{"compound": "CuInMn₂Te₄", "space_group": "I-42m", "method": "DFT-r2SCAN", "average volume per atom [Å³ per atom]": 30.8}
{"compound": "Al₂GaInSb₄", "space_group": "I-4", "method": "DFT-HSE06", "calculated energy band gap [eV]": 1.27}